First-principles data

AlAu2Y3Mg3 (P31m, #157), Ca dopant on a Mg site (Ca_Mg), substituted fraction x = 1/9
functional: OFR2
near-Fermi-level density of states (DOS, window half-width ≈ 0.4 eV): 0.622 states/eV per atom

ordered AlP0.5As0.5 (R-3m, #166), Sb dopant on an As site (Sb_As), 12.5% Sb substitution
functional: hybrid DFT (HSE06)
near-Fermi-level density of states (DOS, window half-width ≈ 0.4 eV): 0.238 states/eV per atom

Cu3AsS4 (P-43m, #215), Ge dopant on a S site (Ge_S), substituted fraction x = 1/16
functional: DFT (r2SCAN)
remark: doubtful: the average over energy may be far from the value at the Fermi level itself, and can even change the other way
near-Fermi-level density of states (DOS, window half-width ≈ 0.4 eV): 0.363 states/eV per atom

IrSr2Ge (R3m, #160)
functional: hybrid DFT (HSE06)
near-Fermi-level density of states (DOS, window half-width ≈ 0.4 eV): 0.651 states/eV per atom

Sn3Zn6Sr2 (P31m, #157), neutral Sn monovacancy (V_Sn), supercell of 33 atoms
functional: DFT-PBEsol
near-Fermi-level density of states (DOS, window half-width ≈ 0.4 eV): 0.327 states/eV per atom

RhRuSrP2 (I-4m2, #119), K dopant on a Sr site (K_Sr), substituted fraction x = 1/5
functional: r2SCAN+SOC
near-Fermi-level density of states (DOS, window half-width ≈ 0.4 eV): 0.271 states/eV per atom

NiNb3 (Pm-3n, #223), Pt dopant on a Ni site (Pt_Ni), substituted fraction x = 1/8
functional: hybrid DFT (HSE06)
near-Fermi-level density of states (DOS, window half-width ≈ 0.4 eV): 0.814 states/eV per atom

Al3AgAu4Ca2 (C222, #21), Cu dopant on an Au site (Cu_Au) (site 2 of 3), substituted fraction x = 1/12
functional: DFT-PBEsol
near-Fermi-level density of states (DOS, window half-width ≈ 0.4 eV): 0.412 states/eV per atom

AlNb4GeC2 (P-6m2, #187), neutral Ar interstitial (Ar_i), supercell of 32 atoms
functional: BEEF-vdW
near-Fermi-level density of states (DOS, window half-width ≈ 0.4 eV): 0.451 states/eV per atom

Ag3Sc2 (I4/mmm, #139)
functional: DFT-PBEsol
near-Fermi-level density of states (DOS, window half-width ≈ 0.4 eV): 0.695 states/eV per atom

Ba2Mg17 (R-3m)
functional: DFT (r2SCAN)
near-Fermi-level density of states (DOS, window half-width ≈ 0.4 eV): 0.478 states/eV per atom

PtAgBi6 (R-3), Cd substituting for Ag, 1 in 4
functional: r2SCAN+SOC
remark: doubtful
near-Fermi-level density of states (DOS, window half-width ≈ 0.4 eV): 0.518 states/eV per atom

Ga4Pd8Y (C2/m, #12), Hg dopant on a Ga site (Hg_Ga), substituted fraction x = 1/8
functional: r2SCAN+rVV10
near-Fermi-level density of states (DOS, window half-width ≈ 0.4 eV): 0.383 states/eV per atom

Ti2MnTe6, neutral Te vacancy (next to 1 Mn and 2 Ti) in a sheet, 27-atom cell
functional: HLE17
near-Fermi-level density of states (DOS, window half-width ≈ 0.4 eV): 0.414 states/eV per atom
spin polarization P close to the Fermi level: 59.37 %
net spin magnetization integrated over the cell: 12.71 Bohr magnetons
largest local spin magnetic moment μ_spin: 3.880 Bohr magnetons

Ta3VCr7Al (P3m1)
functional: LAK
near-Fermi-level density of states (DOS, window half-width ≈ 0.4 eV): 0.699 states/eV per atom

BaPtMnGa (Cm)
functional: hybrid DFT (HSE06)
near-Fermi-level density of states (DOS, window half-width ≈ 0.4 eV): 0.382 states/eV per atom
spin polarization P close to the Fermi level: 11.62 %
largest local spin magnetic moment μ_spin: 4.268 Bohr magnetons

Pt8Rh (I4/mmm, #139)
functional: v2-sregTM
near-Fermi-level density of states (DOS, window half-width ≈ 0.4 eV): 1.569 states/eV per atom

NiPt3Co2 (P-3, #147), neutral Pt monovacancy (V_Pt), supercell of 36 atoms
functional: hybrid DFT (HSE06)
remark: doubtful: the cells may be in different spin or electronic states, so their differences needn't come from the stated change
near-Fermi-level density of states (DOS, window half-width ≈ 0.4 eV): 0.281 states/eV per atom
spin polarization P close to the Fermi level: -0.01 %
net spin magnetization integrated over the cell: 38.48 Bohr magnetons
largest local spin magnetic moment μ_spin: 2.434 Bohr magnetons

In4Au6PdCu5 (Fmmm, #69)
functional: BLYP
remark: doubtful
near-Fermi-level density of states (DOS, window half-width ≈ 0.4 eV): 0.336 states/eV per atom

HfSbSe4 (C2/m, #12), neutral Hf monovacancy (V_Hf), supercell of 36 atoms
functional: TASK
near-Fermi-level density of states (DOS, window half-width ≈ 0.4 eV): 0.412 states/eV per atom

Ga6In2N7Sb (Pm, #6), neutral In self-interstitial (In_i), supercell of 32 atoms
functional: hybrid DFT (HSE06)
near-Fermi-level density of states (DOS, window half-width ≈ 0.4 eV): 0.076 states/eV per atom

TiVMoCo (F-43m)
functional: r2SCAN+rVV10
near-Fermi-level density of states (DOS, window half-width ≈ 0.4 eV): 0.714 states/eV per atom

InTa4C2As (P-6m2, #187), P dopant on an As site (P_As), substituted fraction x = 1/4
functional: hybrid DFT (HSE06)
near-Fermi-level density of states (DOS, window half-width ≈ 0.4 eV): 0.312 states/eV per atom

NbAu2 (P6/mmm), V substituting for Nb, 1 in 9
functional: r2SCAN+D3(BJ)
near-Fermi-level density of states (DOS, window half-width ≈ 0.4 eV): 0.390 states/eV per atom
spin polarization P close to the Fermi level: 17.15 %
largest local spin magnetic moment μ_spin: 2.230 Bohr magnetons